r²SCAN+rVV10//rev-vdW-DF2 predicts that CH$_3$CCHC(CH$_2$)O_ads → CH$_2$CCHC(CH$_2$)O_ads + H_ads on aluminum-terminated NiAl(100) (remark: not checked against measurements) has a reaction energy with each species adsorbed separately of -0.47 eV.

LAK on r²SCAN geometries predicts that an O atom (bonded to 1 In and 2 Ga; 2.61 Å from the defect) at interstitial H (charge -1; as a hydroxyl; nearest metals Ga at 2.3 Å, Ga at 2.4 Å, In at 2.6 Å, In at 2.8 Å and Ga at 3.0 Å) in amorphous In-Ga-O with In:Ga = 2:1 (remark: such values missed their lab check; a learned potential made the glass; it may ionize in a larger cell; metals trap two of the electrons, and in HSE06 such forms are almost never as stable as charge +1; includes a lasting rearrangement of the glass) has a ¹⁷O quadrupolar coupling constant C_Q of 3.65 MHz.

HSE06 gives a pair made of an Al vacancy defect and substitutional Sc on the Al site (VAl–ScAl) in wurtzite AlN (charge -1, spin 1, about Cs symmetry, nucleus: Al with 4 N at 1.87 to 1.90 Å, 1.87 Å from the atom with the most spin, mean of 2 alike) an aluminum-27 nuclear quadrupole coupling eQV_zz/h of 3.56 MHz, a quadrupole asymmetry parameter of 0.78, a Voronoi atomic spin population ρ of 0.000 electrons, a s contribution to the site's PAW-sphere spin magnetisation of -0.003 electrons, an integrated p spin density inside the atomic PAW sphere of -0.005 electrons and a N$_d$↑ − N$_d$↓ in the atom's PAW sphere of 0.004 electrons.

harmonic transition-state theory on RPBE//rev-vdW-DF2 gives the reaction CH2N* → HCN* + H* on Si-terminated Mo3Si(110) precovered with 17.7 Si per nm² (1.35 nm² cell) (remark: the surface itself rearranges; the layer rearranges into a lower form than its reference; the search may have missed a lower arrangement of the layer) a log10 of the reverse reaction rate per site in s⁻¹ at unit coverages and 300 °C of 6.7.

r²SCAN ΔSCF on r²SCAN+rVV10 geometries gives a C atom (bonded to 3 H and N; one of 2 alike) of intact adsorbed SiH3(NMe2) on clean MgO(100) (surface coverage 0.71 nm⁻²) (remark: its lab check passed, but had no case like this) a BE(C 1s) relative to E$_{vac}$ of the surface prior to adsorption (single-line experimental calibration) of 290.01 eV.

r2SCAN predicts that the 14 O atoms (those within 4 Å of the defect) at an O vacancy holding one H (charge +1; as H on metal; the missing O was bonded to 2 In and 2 Ga; nearest metals In at 2.1 Å, Ga at 2.2 Å, Ga at 2.4 Å, In at 2.5 Å and Zn at 2.9 Å) in amorphous indium gallium zinc oxide with an atomic ratio of In:Ga:Zn = 2:3:1 (remark: not checked against measurements; a learned potential made the glass; without the cell's charged background, about 0.2 eV higher per unit of positive charge) has an average initial-state O 1s core-level binding energy shift relative to the same atoms in the defect-free structure of 0.01 eV.

optB88-vdW//rev-vdW-DF2 predicts that SiH$_2$I$_2$* dissociating to SiH$_2$I* + I* on Ni/Si-terminated NiSi(111) at 1.9 acac/nm² (1.54 nm² cell, acac: acetylacetonate) (remark: the same calculation in rev-vdW-DF2 missed its lab check on clean surfaces' barriers; any barrier to entering the layer is left out; no saddle was found on the path) has a peak energy of the proposed reaction pathway with respect to the gaseous reactant of -0.60 eV.

HSE06 predicts that substitutional Re on the Si site (ReSi) in zircon (ZrSiO$_4$) (atoms exchanged with reservoirs of the pure elements) (remark: a hybrid suits this metal reservoir poorly; not checked against measurements) has a formation energy E$_f$ of the defect with charge -1 for a Fermi level at the top of the valence band of 12.78 eV and a formation energy E$_f$ of the defect with charge -3 for a Fermi level at the top of the valence band of 24.04 eV.